r2SCAN run on near-interface Ge vacancy in SiO2/Si0.75Ge0.25(110) (Si0.75Ge0.25 pseudomorphic to Si), 2.8 Å into the Si0.75Ge0.25 from interface 1, site bonded to 4 Si (remark: one site in one model; one charge is only metastable; the defect moves or rebonds away from this site; a nearby site is lower; a lower state of another sort isn't counted; the same calculation in HSE06 missed its lab check) finished: trap energy ET − EV for the +2/+1 transition, with respect to the Si0.75Ge0.25 valence band = -0.07 eV